- Ni-Al compound Ni2Al3 in P-3m1, no. 164, Bi diffusion via vacancies, starting from an Bi_Ni–V_Ni pair, whose minimum-energy arrangement puts Bi on the Al sublattice: r2SCAN magnetic moment of Bi (in the lowest state) 0 μB, relaxation volume (in the lowest state) 14.5 Å³, shortest Bi-Ni distance (in the lowest state) 2.75 Å, shortest Bi-Al distance (in the lowest state) 2.80 Å